Calculated properties

| Crystal | System | Method | Remark | Energy of adsorption, negative when adsorption is favorable [eV] |
|---|---|---|---|---|
| SiMe3(NMe2) adsorbed on α-cristobalite SiO2(101) with 4.9 Si-CH3 per nm² | not dissociated, surface concentration 0.61E14 cm-2 | CCSD(T)-corrected RPA+rSE//r2SCAN+rVV10 | not checked against measurements | -0.38 |